| crystal | space group | theory | remark | maximum zone-center phonon frequency (no LO-TO splitting) [cm-1] |
|---|---|---|---|---|
| TiSn | P6₃/mmc | DFT-r2SCAN | without LO-TO splitting | 276 |